{"compound": "Rb2AgPbBiTe4", "space_group": "P3m1", "method": "r2SCAN+rVV10", "net magnetic moment [μB/atom]": 0.0}
{"compound": "GaPO4", "space_group": "P2_1/c", "system": "start: r²SCAN, carriers: electrons", "method": "G0W0 from r2SCAN, with spin-orbit coupling where it matters, at 300 K", "density-of-states mass of the electrons by G0W0 [mₑ]": 0.53}
{"compound": "CsYIr4Si4", "space_group": "P4/mmm", "method": "r²SCAN", "bulk modulus [GPa]": 78}
{"compound": "MoO3-II", "space_group": "P21/m", "method": "r2SCAN+U", "net magnetic moment [μB/atom]": 0.0}